DFT results

PBEsol run on AgYSr2S4 (#10) finished: polycrystalline shear wave velocity = 2.539 km s⁻¹, Debye characteristic temperature from elastic data = 295.6 K
PBEsol run on Ni4PdSr (#187) finished: polycrystalline shear wave velocity = 2.675 km s⁻¹, Debye characteristic temperature from elastic data = 362.6 K
r2SCAN run on In3Gd2La (#123) finished: polycrystalline shear wave velocity = 1.952 km s⁻¹, Debye characteristic temperature from elastic data = 213.1 K
PBEsol run on GaZn2NO2 (#36) finished: polycrystalline shear wave velocity = 3.133 km s⁻¹, Debye characteristic temperature from elastic data = 461.4 K
MACE-MPA-0 (machine-learned potential) run on Al2Pt2NiCa (#65) finished: polycrystalline shear wave velocity = 2.631 km s⁻¹, Debye characteristic temperature from elastic data = 338.9 K
MACE-MPA-0 (machine-learned potential) run on BeMgCd2Te2Se2 (Cmm2) finished: polycrystalline shear wave velocity = 1.884 km s⁻¹, Debye characteristic temperature from elastic data = 205.3 K
MACE-MPA-0 (machine-learned potential) run on Ba2Cu2HfSe3S2 (C2/m) finished: polycrystalline shear wave velocity = 1.919 km s⁻¹, Debye characteristic temperature from elastic data = 219.1 K
HSE12 run on HfBa2O4 (#55) finished: polycrystalline shear wave velocity = 2.508 km s⁻¹, Debye characteristic temperature from elastic data = 326.8 K
PET-MAD-S 1.6 (machine-learned potential) run on ScY2Li3S3Te3 (#157) finished: polycrystalline shear wave velocity = 2.235 km s⁻¹, Debye characteristic temperature from elastic data = 251.8 K
r2SCAN run on BiGa2Sb (#115) finished: polycrystalline shear wave velocity = 2.117 km s⁻¹, Debye characteristic temperature from elastic data = 224.2 K
PBEsol run on Au2RbCs3HCl (#6) finished: polycrystalline shear wave velocity = 1.054 km s⁻¹, Debye characteristic temperature from elastic data = 102.7 K
PBEsol run on TaTl2KO4 (#8) finished: polycrystalline shear wave velocity = 1.053 km s⁻¹, Debye characteristic temperature from elastic data = 127.7 K
PET-MAD-S 1.6 (machine-learned potential) run on Sn3GeRuP4 (P1) finished: polycrystalline shear wave velocity = 3.110 km s⁻¹, Debye characteristic temperature from elastic data = 371.7 K
PET-OMat-S (machine-learned potential) run on PbSnRb4As4 (#23) finished: polycrystalline shear wave velocity = 1.206 km s⁻¹, Debye characteristic temperature from elastic data = 118.6 K
PBEsol run on AlInPAs (#25) finished: polycrystalline shear wave velocity = 2.855 km s⁻¹, Debye characteristic temperature from elastic data = 328.5 K
Stillinger-Weber (force field) run on Hg3CdSSeTe2 (#8) finished: polycrystalline shear wave velocity = 1.570 km s⁻¹, Debye characteristic temperature from elastic data = 168.8 K